Crystal & Symmetry & System & Theory & Remark & WF [eV] \\
\hline
Sc3BiTe2 & I4/mmm & (100) surface, 8.3 Å film & DFT-HSE06 & - & 3.49 \\
Ba2 Mg1 Sr1 (110) & P4mm, no. 99 & 12.0-Å-thick slab & DFT-PBEsol & - & 2.55 \\
Au1 Sb1 (110) & Fm$\bar{3}$m, no. 225 & 8.0-Å-thick slab & DFT (LDA) & - & 5.00 \\
orthorhombic Ti$_{3}$Sn (110) & - & 5.0-Å-thick slab & DFT-r2SCAN & - & 4.47 \\
In3 La3 Rh2 (010) & C2/m, no. 12 & 9.6-Å-thick slab & DFT-PBEsol & - & 3.51 \\
Ta4MoCr & P4/mmm & (110) surface, 4.5 Å film & DFT-PBEsol & - & 4.61 \\
Cu5 Ta1 (110) & P4/mmm, no. 123 & 5.7-Å-thick slab & DFT-PBEsol & - & 4.52 \\
Ge1 Mn1 Sr1 (100) & P4/nmm, no. 129 & 7.9-Å-thick slab & HSE12 & doubtful & 2.76 \\